{"compound": "ThK2C6(10-1)", "space_group": "C2/c, No. 15", "method": "r2SCAN+rVV10", "workfunction [eV]": 1.9}
{"compound": "TaBaSbO5", "space_group": "Pnma, No. 62", "method": "r2SCAN meta-GGA", "enthalpy of formation [eV atom⁻¹]": -2.7}